Computed values

DD-PBE0 run on N on O's site in amorphous InGaZnO4 of low density (4.75 g/cm³), at an O site originally bonded to Zn at 2.06 Å, In at 2.07 Å, In at 2.09 Å (remark: a learned potential made the glass; not checked against measurements, and a related check on crystals missed; one site in one model) finished: (+1/-1) CTL below the CBM = 1.49 eV, (+1/-1) CTL above the VBM = 2.29 eV